Calculated properties

Q: What does RPBE give for B20 CoSi(001)/TiN(111) CSL heterointerface (Ti-terminated TiN) with interstitial B (1.15 nm² of interface per solute atom, surface cell ratio 6:15, relative rotation 0°, residual TiN strain 1.5% / -2.4%) (remark: the same calculation in r2SCAN missed its lab check; an idealized interface, with no sites tried inside the TiN; the interface was relaxed in a higher electronic state; the conductor would break within itself first)?
A: The Rice-Wang embrittlement energy per solute atom, signed negative for embrittlers and positive for cohesion enhancers, solute ending up on the CoSi fracture surface is 0.76 eV.

Q: What does r2SCAN give for H at the [1-100](11-23) STGB in hcp Ru (tilt axis [1-100], boundary plane (11-23)) (0.83 nm² per solute atom) (remark: only its sign was checked against measurements; the host has moments that may be an artifact)?
A: The change in ideal work of separation per segregant atom, Rice-Wang thermodynamic model, segregant remaining at its as-fractured site (negative if embrittling) is -0.78 eV and the ΔW_sep (solute at its as-cleaved surface site) is -0.15 J/m^2.

Q: What does RPBE give for S on the Al sublattice at the metastable structure of the Σ5 (310)[001] symmetric tilt boundary in θ-CuAl2 (0.91 nm² per solute atom) (remark: not checked against measurements)?
A: The change in ideal work of separation per segregant atom, Rice-Wang thermodynamic model, segregant remaining at its as-fractured site (negative if embrittling) is -0.06 eV.

Task: estimate the r2SCAN result for H at the Σ19 (116)[1-10] symmetric tilt grain boundary in bcc Mo (one solute atom per 0.61 nm²) (remark: only its sign was checked against measurements).
Answer: change in ideal work of separation per segregant atom, Rice-Wang thermodynamic model, segregant remaining at its as-fractured site (negative if embrittling) -0.29 eV and ΔW_sep (solute at its as-cleaved surface site) -0.08 J/m^2

Q: What does r2SCAN give for O occupying an interstitial site at the coincidence-site-lattice (CSL) interface of tetragonal MoSi2(110) and WC-structured TaN(0001) with Ta termination (0.71 nm² of interface per solute atom, surface cell ratio 4:9, relative rotation 0.1°, residual TaN strain 2.8% / 2.5%) (remark: this method missed its lab check; an idealized interface, with no sites tried inside the TaN; the host has moments that may be an artifact; the conductor would break within itself first)?
A: The Rice-Wang embrittlement energy per solute atom, signed negative for embrittlers and positive for cohesion enhancers, solute ending up on the MoSi2 fracture surface is -0.35 eV and the areal change in work of separation caused by the solute (negative if embrittling), solute on the MoSi2 fracture surface is -0.08 J/m^2.

Task: estimate the RPBE result for Ti-site S at the (011) twin boundary in the C54 phase of TiSi2 (one solute atom per 1.13 nm², Miller indices for the setting with short a, intermediate b and long c) (remark: not checked against measurements; the fracture surfaces are metastable).
Answer: Rice-Wang ΔW_sep per solute, most favorable free-surface site on either side of the fracture (< 0 embrittling) -3.33 eV

Task: estimate the RPBE result for P_Al substitutional defect at the coincidence-site interface of NiAl(110) and cubic (3C) SiC(111) with Si termination (1.16 nm² of interface per solute atom, surface cell ratio 10:14, relative rotation 10.9°, residual SiC strain 1.4% / -0.6%) (remark: the same calculation in r2SCAN missed its lab check; an idealized interface, with no sites tried inside the SiC; includes a transfer of charge that parted faces wouldn't have).
Answer: Rice-Wang embrittlement energy per solute atom, signed negative for embrittlers and positive for cohesion enhancers, solute ending up on the SiC fracture surface -0.07 eV

Q: What does PBEsol give for S at the coherent Ir(111)/Ru(0001) interface (0.77 nm² of interface per solute atom, supercell with 1:1 surface cells, rotation angle 0°, in-plane strains in Ru of 0.5% and 0.5%) (remark: the same calculation in r2SCAN missed its lab check; an idealized interface, with no sites tried inside the Ru; the conductor would break within itself first)?
A: The change in ideal work of separation per segregant atom, Rice-Wang thermodynamic model, segregant on the Ru fracture surface (negative if embrittling) is -4.90 eV.

Task: estimate the r2SCAN result for H segregated at the Σ3 (112)[1-10] symmetric tilt grain boundary in fcc Ir (0.72 nm² per solute atom) (remark: only its sign was checked against measurements).
Answer: change in ideal work of separation per segregant atom, Rice-Wang thermodynamic model, segregant remaining at its as-fractured site (negative if embrittling) -1.02 eV and ΔW_sep (solute at its as-cleaved surface site) -0.23 J/m^2

Q: What does PBEsol give for P substituting for Co at the Σ11 (113)[1-10] symmetric tilt grain boundary in fluorite CoSi2 (one solute atom per 0.94 nm²) (remark: not checked against measurements; the fracture surfaces are metastable)?
A: The change in ideal work of separation per segregant atom, Rice-Wang thermodynamic model, segregant remaining at its as-fractured site (negative if embrittling) is -0.53 eV.

Task: estimate the RPBE result for Sc at the Σ3 (111)[1-10] symmetric tilt grain boundary in fcc Cu (one solute atom per 0.66 nm²) (remark: only its sign in r2SCAN was checked against measurements).
Answer: Rice-Wang ΔW_sep per solute, most favorable free-surface site on either side of the fracture (< 0 embrittling) -0.29 eV

Q: What does PBEsol give for Ru substituting for Al at the Σ5 (310)[001] symmetric tilt grain boundary in NiAl with the CsCl structure (0.78 nm² per solute atom) (remark: not checked against measurements)?
A: The change in ideal work of separation per segregant atom, Rice-Wang thermodynamic model, segregant remaining at its as-fractured site (negative if embrittling) is 0.63 eV.

Q: What does PBEsol give for C at the Rh(111)/α-quartz SiO2(0001) coincidence interface with O-terminated SiO2 (0.81 nm² of interface per solute atom, surface cell ratio 13:4, relative rotation 13.9°, residual SiO2 strain -1.5% / -1.5%) (remark: the same calculation in r2SCAN missed its lab check; an idealized interface, with no sites tried inside the SiO2; the fracture surfaces are metastable; the bare oxygen-rich face may have a lower form)?
A: The change in ideal work of separation per segregant atom, Rice-Wang thermodynamic model, segregant on the Rh fracture surface (negative if embrittling) is -0.66 eV.

Q: What does r2SCAN give for Co substituting for Al at the Σ5 (310)[001] symmetric tilt grain boundary in RuAl with the CsCl structure (0.84 nm² per solute atom) (remark: not checked against measurements; the host has moments that may be an artifact)?
A: The Rice-Wang ΔW_sep per solute, most favorable free-surface site on either side of the fracture (< 0 embrittling) is 0.24 eV, the Δ(2γ_int), solute at its most stable site on either fracture surface is 0.05 J/m^2 and the solute segregation energy to the free surface of RuAl, substitutional bulk reference, most favourable site on either fracture surface (negative favours segregation) is 0.00 eV.

Q: What does RPBE give for W substituting for Al at the Σ5 (310)[001] symmetric tilt grain boundary in RhAl with the CsCl structure (0.84 nm² per solute atom) (remark: not checked against measurements)?
A: The change in ideal work of separation per segregant atom, Rice-Wang thermodynamic model, segregant remaining at its as-fractured site (negative if embrittling) is 0.63 eV.

Q: What does r2SCAN give for tin at the coincidence-lattice interface between Cu(111) and the N-terminated (000-1) face of wurtzite-structure AlN (0.72 nm² of interface per solute atom, surface cell ratio 13:9, relative rotation 13.9°, residual AlN strain -2.2% / -2.2%) (remark: this method missed its lab check; an idealized interface, with no sites tried inside the AlN; the fracture surfaces are metastable; the conductor would break within itself first)?
A: The change in ideal work of separation per segregant atom, Rice-Wang thermodynamic model, segregant on the Cu fracture surface (negative if embrittling) is -1.08 eV and the change in ideal work of separation per area, solute remaining on the Cu surface is -0.24 J/m^2.

Q: What does PBEsol give for Ti segregant at the N-terminated Mo(110)/TiN(111) coincidence interface (0.98 nm² of interface per solute atom, surface cell ratio 14:13, relative rotation 0.8°, residual TiN strain 0.2% / -2.7%) (remark: the same calculation in r2SCAN missed its lab check; an idealized interface, with no sites tried inside the TiN; the fracture surfaces are metastable)?
A: The change in ideal work of separation per segregant atom, Rice-Wang thermodynamic model, segregant on the Mo fracture surface (negative if embrittling) is 0.94 eV.

Q: What does rev-vdW-DF2 give for Sn at the coherent interface of Cu(111) with two sheets of h-BN (one solute atom per 0.66 nm², matched at 1:1 surface cells, rotated by 0°, BN strained by 0.7% and 0.7%) (remark: the same calculation in r2SCAN missed its lab check; an idealized interface, with no sites tried inside the BN)?
A: The change in ideal work of separation per segregant atom, Rice-Wang thermodynamic model, segregant on the Cu fracture surface (negative if embrittling) is -0.33 eV.

Q: What does RPBE give for Ti substituting for Ni at the (011) twin boundary in MnP-type NiSi (one solute atom per 0.66 nm²) (remark: not checked against measurements)?
A: The change in ideal work of separation per segregant atom, Rice-Wang thermodynamic model, segregant remaining at its as-fractured site (negative if embrittling) is -0.33 eV.

Task: estimate the RPBE result for Cl substituting for Al at the metastable form of the coincidence interface of Al-terminated θ-CuAl2(001) with Ta-terminated WC-type TaN(0001) (1.08 nm² of interface per solute atom, surface cell ratio 3:15, relative rotation 15°, residual TaN strain 0.1% / -3.7%) (remark: the same calculation in r2SCAN missed its lab check; an idealized interface, with no sites tried inside the TaN; the clean interface may be only metastable; the fracture surfaces are metastable; the conductor would break within itself first).
Answer: Rice-Wang embrittlement energy per solute atom, signed negative for embrittlers and positive for cohesion enhancers, solute ending up on the CuAl2 fracture surface -3.21 eV

Task: estimate the r2SCAN result for Nb at the coincidence interface of Mo(110) with bcc Ta(110) (one solute atom per 0.63 nm², matched at 9:8 surface cells, rotated by 19.5°, Ta strained by 1.1% and 1.1%) (remark: this method missed its lab check; an idealized interface, with no sites tried inside the Ta; an atom of the conductor has entered the other material).
Answer: change in ideal work of separation per segregant atom, Rice-Wang thermodynamic model, segregant on the Ta fracture surface (negative if embrittling) 1.34 eV and change in ideal work of separation per area, solute remaining on the Ta surface 0.34 J/m^2

Q: What does RPBE give for Mg solute atom at the [1-10]-axis Σ11 symmetric tilt CSL boundary on the (113) plane of fcc Al (0.93 nm² per solute atom) (remark: only its sign in r2SCAN was checked against measurements)?
A: The Rice-Wang ΔW_sep per solute, most favorable free-surface site on either side of the fracture (< 0 embrittling) is -0.17 eV.

Q: What does RPBE give for Cl substituting for Ir at the coincidence interface of IrAl(110) with Ta-terminated WC-type TaN(0001) (one solute atom per 1.14 nm², matched at 9:16 surface cells, rotated by 5.9°, TaN strained by -0.4% and -4.2%) (remark: the same calculation in r2SCAN missed its lab check; an idealized interface, with no sites tried inside the TaN; the conductor would break within itself first)?
A: The Rice-Wang embrittlement energy per solute atom, signed negative for embrittlers and positive for cohesion enhancers, solute ending up on the IrAl fracture surface is -3.23 eV.

Q: What does r2SCAN give for H at the Σ5 (310)[001] symmetric tilt grain boundary in fcc Rh (one solute atom per 0.91 nm²) (remark: only its sign was checked against measurements)?
A: The Rice-Wang ΔW_sep per solute, most favorable free-surface site on either side of the fracture (< 0 embrittling) is -0.55 eV and the Δ(2γ_int), solute at its most stable site on either fracture surface is -0.10 J/m^2.

Task: estimate the RPBE result for Ta at the Ir/TiN coincidence phase boundary with (111) planes facing each other and Ti-terminated TiN (1.02 nm² of interface per solute atom, surface cell ratio 16:13, relative rotation 13.9°, residual TiN strain 0.8% / 0.8%) (remark: the same calculation in r2SCAN missed its lab check; an idealized interface, with no sites tried inside the TiN; the conductor would break within itself first).
Answer: Rice-Wang embrittlement energy per solute atom, signed negative for embrittlers and positive for cohesion enhancers, solute ending up on the TiN fracture surface 4.12 eV

Task: estimate the RPBE result for interfacial W in the Ru(0001)/bcc-Ta(110) coincidence-lattice supercell (0.76 nm² of interface per solute atom, supercell with 6:5 surface cells, rotation angle 19.5°, in-plane strains in Ta of 0.2% and -1.8%) (remark: the same calculation in r2SCAN missed its lab check; an idealized interface, with no sites tried inside the Ta; the conductor would break within itself first).
Answer: change in ideal work of separation per segregant atom, Rice-Wang thermodynamic model, segregant on the Ta fracture surface (negative if embrittling) 2.02 eV

Q: What does r2SCAN give for C at the Rh/β-Si3N4 coincidence phase boundary, (111) plane of Rh against (0001) plane of β-Si3N4 (1.56 nm² of interface per solute atom, surface cell ratio 25:3, relative rotation 30°, residual Si3N4 strain 2% / 2%) (remark: this method missed its lab check; an idealized interface, with no sites tried inside the Si3N4; the host has moments that may be an artifact; includes a transfer of charge that parted faces wouldn't have)?
A: The Rice-Wang embrittlement energy per solute atom, signed negative for embrittlers and positive for cohesion enhancers, solute ending up on the Si3N4 fracture surface is 1.30 eV and the areal change in work of separation caused by the solute (negative if embrittling), solute on the Si3N4 fracture surface is 0.13 J/m^2.

Task: estimate the r2SCAN result for Ru at the Mo/β-Si3N4 coincidence phase boundary, (110) plane of Mo against (0001) plane of β-Si3N4 (1.05 nm² of interface per solute atom, surface cell ratio 15:2, relative rotation 19.5°, residual Si3N4 strain 3.6% / 1.5%) (remark: this method missed its lab check; an idealized interface, with no sites tried inside the Si3N4; the fracture surfaces are metastable).
Answer: change in ideal work of separation per segregant atom, Rice-Wang thermodynamic model, segregant on the Mo fracture surface (negative if embrittling) 0.75 eV and change in ideal work of separation per area, solute remaining on the Mo surface 0.11 J/m^2

Task: estimate the RPBE result for Pd at the Cu/TiN coincidence phase boundary with (111) planes facing each other and Ti-terminated TiN (0.66 nm² of interface per solute atom, surface cell ratio 4:3, relative rotation 30°, residual TiN strain -2.4% / -2.4%) (remark: the same calculation in r2SCAN missed its lab check; an idealized interface, with no sites tried inside the TiN; the conductor would break within itself first).
Answer: Rice-Wang embrittlement energy per solute atom, signed negative for embrittlers and positive for cohesion enhancers, solute ending up on the TiN fracture surface -0.25 eV

Task: estimate the RPBE result for manganese segregated at the Mo(110)∥Si-terminated 3C-SiC(111) coincidence interface (0.84 nm² of interface per solute atom, surface cell ratio 6:5, relative rotation 19.5°, residual SiC strain 2.3% / 0.2%) (remark: the same calculation in r2SCAN missed its lab check; an idealized interface, with no sites tried inside the SiC; includes a transfer of charge that parted faces wouldn't have).
Answer: Rice-Wang embrittlement energy per solute atom, signed negative for embrittlers and positive for cohesion enhancers, solute ending up on the SiC fracture surface -0.19 eV

Task: estimate the RPBE result for interstitial C at the Si-terminated CoSi2(111)/Si-terminated 3C-SiC(111) coincidence interface (1.10 nm² of interface per solute atom, surface cell ratio 9:13, relative rotation 13.9°, residual SiC strain 1.5% / 1.5%) (remark: the same calculation in r2SCAN missed its lab check; an idealized interface, with no sites tried inside the SiC; includes a transfer of charge that parted faces wouldn't have).
Answer: Rice-Wang embrittlement energy per solute atom, signed negative for embrittlers and positive for cohesion enhancers, solute ending up on the SiC fracture surface 0.13 eV

Task: estimate the r2SCAN result for Cl at the Cu(111)/α-quartz SiO2(0001) coincidence interface with O-terminated SiO2 (0.66 nm² of interface per solute atom, surface cell ratio 4:1, relative rotation 0°, residual SiO2 strain 2.8% / 2.8%) (remark: this method missed its lab check; an idealized interface, with no sites tried inside the SiO2; the conductor would break within itself first; the bare oxygen-rich face may have a lower form).
Answer: change in ideal work of separation per segregant atom, Rice-Wang thermodynamic model, segregant on the Cu fracture surface (negative if embrittling) -2.78 eV and change in ideal work of separation per area, solute remaining on the Cu surface -0.67 J/m^2